Crystal; Space group; Case; Functional; Remark; Result
CH₃CH₂I* → CH₃CHI* + H* on acac-precovered Rh(111) (1.9 acac/nm²); -; 1.57 nm² cell, acac: acetylacetonate; harmonic transition-state theory on r²SCAN+rVV10//rev-vdW-DF2; "the same calculation in rev-vdW-DF2 missed its lab check on clean surfaces' barriers; the slab's lower magnetic state isn't used"; "log10 of the forward rate constant in s⁻¹ (200 °C) 5.6; log10 of the forward rate constant in s⁻¹ (300 °C) 6.7; log10 of the forward rate constant in s⁻¹ (400 °C) 7.5; log10 of the backward rate constant in s⁻¹ (300 °C, per site at unit coverages) 6.2"
SiHCl₃ adsorbed on the Ni/Si-terminated (111) surface of NiSi precovered with 1.3 iPr-amd per nm²; -; 1.54 nm² cell, iPr-amd: N,N'-diisopropylacetamidinate; r²SCAN+rVV10//rev-vdW-DF2; the same calculation in rev-vdW-DF2 missed its lab check on clean surfaces; adsorption energy (negative if bound) -0.51 eV
Al(N(CH3)2)2(CH3) adsorbed on Al-terminated D023-ZrAl3(110); -; -; detailed balance with unit sticking on optB88-vdW//rev-vdW-DF2; the same calculation in rev-vdW-DF2 missed its lab check on binding energies; "log10 of the desorption rate constant in s⁻¹ (200 °C) -8.9; log10 of the desorption rate constant in s⁻¹ (300 °C) -3.8; log10 of the desorption rate constant in s⁻¹ (400 °C) -0.3"
amorphous In-Ga-Zn oxide (In:Ga:Zn = 3:2:1); -; "Zn atom (bonded to 3 O; to 4 O without the defect; 2.54 Å from the defect) at an O vacancy holding one H (charge +1; as H on metal; the missing O was bonded to 1 Ga and 3 Zn; nearest metals Ga at 1.8 Å, Zn at 2.1 Å, Zn at 2.4 Å, Zn at 2.5 Å and In at 3.2 Å)"; HSE06 on r²SCAN geometries; "such values missed their lab check; a learned potential made the glass"; quadrupole coupling C_Q of ⁶⁷Zn 58.2 MHz
Ru(101̄0) with adsorbed CH₄ and no other surface species or termination layer; -; coverage 1.09 per nm², intact; r²SCAN+rVV10; -; "shortest bond from adsorbate C to surface Ru 2.64 Å; largest change in C-H bond length on adsorption 0.018 Å"
GaN; -; (As_N–F_N) defect complex, charge +1, spin 1/2, about C1 symmetry, nucleus: Ga with 2 N at 1.92 Å and 1 As at 2.28 Å, with the most spin; r²SCAN on HSE06 geometries; "this charge is never the stable one; the isotropic part lacks core polarization; in a test radical the isotropic part was over 25% off the all-electron value"; "isotropic ⁶⁹Ga hyperfine coupling a 1321 MHz; axial ⁶⁹Ga hyperfine coupling b (A∥ = a + 2b) 84.9 MHz"
amorphous multicomponent oxide with In, Ga and Zn cations in a mole ratio of 2:1:2; -; "In atom (bonded to 5 O; to 6 O without the defect; 3.53 Å from the defect) at interstitial H (charge +1; as a hydroxyl; nearest metals Zn at 2.5 Å, In at 2.7 Å, Zn at 2.7 Å, In at 2.8 Å and In at 3.5 Å)"; HSE06 on r²SCAN geometries; "such values missed their lab check, which had only other elements; a learned potential made the glass; includes a lasting rearrangement of the glass; the sign means little, as η is near 1"; quadrupole coupling C_Q of ¹¹⁵In 357 MHz
AlN; -; Tc_Al, charge +1, spin 1/2, about Cs symmetry, nucleus: N with 1 Tc at 1.90 Å and 3 Al at 1.92 to 1.95 Å, 1.9 Å from the atom with the most spin; PBEsol on HSE06 geometries; -; "isotropic ¹⁴N hyperfine coupling a -1.34 MHz; axial ¹⁴N hyperfine coupling b (A∥ = a + 2b) 4.15 MHz; quadrupole coupling eQVzz/h of ¹⁴N 0.61 MHz; net spin on the atom (in its Voronoi cell) 0.080 electrons"
solution equilibrium [Ge(OH)₆]^2- + C₇H₆O₃ <=> [Ge(C₇H₄O₃)(OH)₄]^2- + 2 H₂O with water as the solvent; -; ligand, in any protonation state: salicylate; DLPNO-CCSD(T)/CBS//B3LYP-D4 plus ωB97M-V/SMD solvation with no outer waters; not checked against measurements, and ωB97M-V/SMD's mean absolute error on binding constants is 9.3 log units; log10 of the equilibrium constant at 25 °C 14.9
zincblende CSi; -; Sn_C, charge +2, 2 unpaired electrons, no free-carrier scattering; HSE06 (partly with r²SCAN force constants) + T-matrix and Boltzmann transport; "the same calculation in r2SCAN missed its lab check on dopants that give free carriers; the defect's scattering is probably a little low; leaves out scattering by the defect's spin or reorientation; may not be converged in the phonon mesh; rough, as its electronic state depends on the k-points"; "threshold defect concentration (lowering the lattice thermal conductivity at 300 K by 10%) 1.4e+18 cm⁻³; threshold defect concentration (lowering the lattice thermal conductivity at 300 K by 50%) 2.5e+19 cm⁻³"
a-InZnO (In:Zn = 5:1); -; "O atom (bonded to 3 In and 1 Zn; 2.95 Å from the defect) at interstitial H (charge -1; as a hydroxyl; nearest metals Zn at 2.2 Å, In at 2.3 Å, In at 2.6 Å, In at 2.8 Å and In at 3.4 Å)"; DFT-r2SCAN; "not checked against measurements; a learned potential made the glass; it may ionize in a larger cell; metals trap two of the electrons, and in HSE06 such forms are almost never as stable as charge +1; without the cell's charged background, about 0.2 eV higher per unit of positive charge; with the core hole its sign may differ"; "initial-state O 1s binding-energy shift (relative to its element's mean in the defect-free film) 0.17 eV; initial-state O 1s binding-energy shift (relative to the same atom without the defect) 0.38 eV"
rutile SnO2; P42/mnm; Ag on Sn's site, charge 0, spin 1/2, about C2h symmetry, nucleus: Ag with 6 O at 2.02 to 2.17 Å, part of the defect and with the most spin; PBEsol on HSE06 geometries; -; net spin on the atom (in its Voronoi cell) 0.322 electrons
bare TiN(100); -; "Sn atom (in C6H18N3Sn; bonded to 3 N) of the adsorbed product of the step Sn(NMe2)4 → Sn(NMe2)3* + NMe2*, coverage 0.86 per nm²"; PBEsol ΔSCF on r²SCAN+rVV10 geometries; "not checked against measurements; the product may have lower forms"; core-level Sn 3d5/2 binding-energy shift (relative to Sn bonded to 4 N in gaseous Sn(NMe2)4, after adding the adsorbate-free surface's work function) -1.88 eV
polar orthorhombic (Pca21) HfO₂ with Sc on 12.5% of the cation sites and compensating vacancies on 3.12% of the O sites; -; (001) film at -2% biaxial strain, one quasi-random Hf28Sc4O62 cell, uniform polarization reversal with oxygen crossing the cation planes, through Pbcm; r²SCAN+rVV10; includes an atom's hop to another site; "mean travel of the anions relative to the cations 0.747 Å; effective charge of an anion over its travel -1.98 e"
splitting of Mo(CH₂CHCHCH₂)₃* into Mo(CH₂CHCHCH₂)₂* and CH₂CHCHCH₂* on the (110) face of molybdenum with preadsorbed hydrogen at 11.4 × 10¹⁴ cm⁻²; -; 1.75 nm² cell; optB88-vdW//rev-vdW-DF2; "the same calculation in rev-vdW-DF2 missed its lab check on clean surfaces' barriers; the barrier may be far too high, as the path may not begin at the reactant's lowest pose"; "activation barrier from the adsorbed reactant 1.50 eV; energy of the transition state relative to the gas-phase reactant -1.22 eV"
(001)-(2×1) surface of Ge, clean away from the reaction site; -; "reaction Si2H5* → SiH(SiH3)* + H* (decomposition of an adsorbed fragment; the group's H moves to a surface Ge atom that is bonded to its site, and its Si atom bonds to a surface Ge atom that is bonded to its site) at neighbouring atoms of two dimers in one row (Ge-Si2H5 and Ge-H), 2.56 nm² cell"; transition-state theory on RPBE//r²SCAN+rVV10; "r2SCAN+rVV10 missed its lab check on barriers; a state with two lone dangling bonds may have a lower, spin-polarized form; this method's largest rise lies between other states"; "log10 of the rate constant of crossing the barrier in s⁻¹ (from the start of the path, 300 °C) 7.9; log10 of the rate constant of crossing the barrier in s⁻¹ (from the start of the path, 400 °C) 8.7; log10 of the rate constant of crossing the barrier in s⁻¹ (from the start of the path, 500 °C) 9.3"